First-principles data

crystal & system & theory & remark & ΔE$_{r}$ (each adsorbed species calculated separately) [eV] \\
\hline
elementary step MoO$_{2}$I$_{2}$* + Si* → MoO$_{2}$I* + SiI* on Mo(110) & - & rev-vdW-DF2 & this method puts whole depositions too far uphill; a bond is so stretched that an adsorbate may be little more than its pieces & 0.94 \\
reaction RuO(PhEt)* → RuO* + PhEt* on Ru(10-11) & PhEt: ethylbenzene & RPBE//rev-vdW-DF2 & this method puts whole depositions too far uphill & -0.37 \\